DFT results

crystal & symmetry & system & theory & remark & surface energy [J/m^2] \\
\hline
Ag1 Al3 Ge2 La3 & P$\bar{6}$2m & (10$\bar{1}$0) slab, 6.3 Å thick film & SevenNet-0 (machine-learned potential) & - & 0.82 \\
HfNbCSn & P-3m1 & (11-20) surface, 4.9 Å film & HSE06 & doubtful: it includes the strain energy of another functional's geometry & 2.18 \\
Ag1 S2 Y1 & P2/m & (100) slab, 6.5 Å thick film & PBEsol & - & 0.37 \\
Co3 Mn1 & I4/mmm & (100) slab, 8.6 Å thick film & PBEsol & doubtful & 3.28 \\
Ge2 O6 Zr1 & P$\bar{3}$1m & (11$\bar{2}$0) slab, 9.8 Å thick film & HSE06 & - & 1.26 \\
Ca1 N1 Ni1 P1 & P4/nmm & (100) slab, 9.0 Å thick film & r2SCAN & - & 1.44 \\
YCoGe2 & Cmcm & (100) surface, 10.2 Å film & r2SCAN & - & 1.48 \\
Au1 Pb3 & I$\bar{4}$2m & (110) slab, 8.5 Å thick film & r2SCAN & doubtful: it includes the strain energy of another functional's geometry & 0.45 \\
Ti3Mo5 & C2/m & (010) surface, 11.2 Å film & EAM (force field) & - & 1.86 \\
Ba5 Mg1 & P4/mmm & (110) slab, 12.3 Å thick film & HSE06 & doubtful: it includes the strain energy of another functional's geometry & 0.31 \\
Cu1 La6 Se5 & C2/m & (010) slab, 12.7 Å thick film & PET-OMat-S (machine-learned potential) & - & 0.77 \\
Al3 Fe2 & I4/mmm & (001) slab, 14.2 Å thick film & WC & doubtful: it includes the strain energy of another functional's geometry & 1.36 \\
HfGeSe & P4/nmm & (100) surface, 11.1 Å film & r²SCAN+D3(BJ)-ATM & doubtful: it includes the strain energy of another functional's geometry & 1.47 \\
Ag1 Ti2 & I4/mmm & (101) slab, 8.4 Å thick film & PBEsol & - & 2.07 \\
Ag3BrI2 & Imm2 & (010) surface, 6.7 Å film & PET-MAD-S 1.6 (machine-learned potential) & - & 0.10 \\
Pd2Ni2Zn3 & R-3m & (110) surface, 10.5 Å film & HSE06 & doubtful: it includes the strain energy of another functional's geometry & 1.36 \\